Simulation summary

Within r2SCAN+rVV10, Cs<sub>2</sub>PtBi<sub>2</sub> (Cmcm, #63) is found to have a crystallographic density D<sub>x</sub> of 6.63 g/cm^3, a signed distance to the hull of all other phases (positive above) of 138 meV atom⁻¹, a cohesive energy of 2.90 eV/atom and a DOS(E<sub>F</sub>) of 0.79 per eV per atom.

LaYNi<sub>2</sub>C<sub>4</sub> (Amm2, #38) was studied in r2SCAN, where its G-modulus equals 94 GPa and its Young's modulus E equals 234 GPa.

lanthanum chromate(V) (LaCrO4) (I41/amd) (kelvin: 600) was studied in PBEsol+DMFT on the frontier bands at 600 K, paramagnetic, where its E<sub>g</sub> (paramagnetic, frontier-band DMFT) equals 2.4 eV, its long-lived local moment from DMFT on the frontier bands equals 1 μ_B and its instantaneous local moment √⟨m_z²⟩ from DMFT for the frontier bands equals 1 μ_B.

Ca<sub>2</sub>SiB<sub>2</sub>O<sub>7</sub> (C2/c, #15) was studied in G0W0 with the Bethe-Salpeter equation (from r2SCAN), where its energy of the lowest-lying direct excitonic state at the G₀W₀+BSE level equals 7.40 eV and its calculated binding energy of the exciton associated with the optical gap equals 1.03 eV.

Within r2SCAN+U+rVV10, MnBr2 (R-3m) is found to have an average volume per atom of 27 A^3/atom.

Within r2SCAN+rVV10, CsH (P63/mmc) is found to have a crystallographic density D<sub>x</sub> of 3.69 g/cm^3 and a cohesive energy of 1.85 eV/atom. Experimentally, CsH (Fm-3m) has a cohesive energy of 82 kcal/mol. Experimentally, CsH (cubic, Fm-3m) has a density of 3.42 g/cm³ (298 K).

Within r2SCAN, Mn<sub>3</sub>Fe<sub>8</sub>AlS<sub>16</sub> (P-4m2, #115) is found to have a highest magnetic moment on any atom of 3.74 μ_B, a volume magnetization μ<sub>0M</sub> of 0.55 T, an abs((N_↑ − N_↓)/(N_↑ + N_↓)) at E<sub>F</sub> of 98 % and a ferromagnetic stabilization energy relative to the lowest competing magnetic order of -236 meV per magnetic atom.

Mn<sub>3</sub>(AsO<sub>4</sub>)<sub>2</sub> (C2/m, #12) was studied in r2SCAN+U, where its highest magnetic moment on any atom equals 4.30 μ_B, its volume magnetization μ<sub>0M</sub> equals 0.00 T and its ferromagnetic stabilization energy relative to the lowest competing magnetic order equals -44 meV per magnetic atom.